Computed values

Formula; Space group; System; Method; Remark; Result; measured
AlGa3As4(010) surface; Cm; 10.2 Å thick layer; PBE+D3(BJ); -; computed band gap 1.3 eV; Ga0.75Al0.25As (alloy, F-43m): band gap 1.81 eV (film, 300 K, direct, reflectivity)
Hg2P3Cl(001) surface; C2/c; 7.5 Å thick layer; DFT-PBE; doubtful: the gap is so narrow that the bands may be crossed or inverted; computed smallest direct gap 0.132 eV; -